First-principles data

According to r2SCAN+rVV10, the reaction BuCCH → C6H9* + H* (by C-H scission, opening one of the surface's Si-N bonds; BuCCH = 1-hexyne) on amorphous Si3N4 with 4.3 NH2 and 4.3 NH per nm² (1.16 nm² cell) (remark: its edge-sharing tetrahedra may be unusually reactive; one patch of a glass that a learned potential made; the slab has a lower form) has a length of the new H-N bond in the product of 1.01 Å and a length of the new C-Si bond in the product of 1.85 Å.

According to r2SCAN+rVV10, the reaction Zr(NMe2)4 → C8H23N4Zr* + H* (by C-H scission, with the H going to the surface's N; Zr(NMe2)4 = tetrakis(dimethylamido)zirconium) on clean TiN(100) (1.16 nm² supercell) has a length of the new H-N bond in the product of 1.04 Å.